DFT results

1. Ga2CuAsS2 (I-4m2): r²SCAN formation energy from the elements -0.59 eV per atom
2. Al4ThSmPr (Pmmn): r²SCAN formation energy from the elements -0.46 eV per atom
3. YZr2Po3Te3 (P-31m): r2SCAN+rVV10 formation energy from the elements -0.99 eV per atom
4. dilithium tungstate (I-42d): PBE0 formation energy from the elements -2.27 eV per atom [expt.: Li2WO4 (R-3): formation enthalpy -1603 kJ/mol, or -2.373 eV/atom]
5. CuNiCs2As2 (Pmc21): r²SCAN formation energy from the elements -0.41 eV per atom
6. wurtzite cuprous hydride: r2SCAN+rVV10 formation energy from the elements 0.11 eV per atom [expt.: formation enthalpy 5.1 kcal/mol (298 K)]
7. BiCa2Na3O6 (Fddd): r2SCAN+rVV10 formation energy from the elements -2.17 eV per atom
8. BiAuSr (P4/nmm): r2SCAN+rVV10 formation energy from the elements -0.71 eV per atom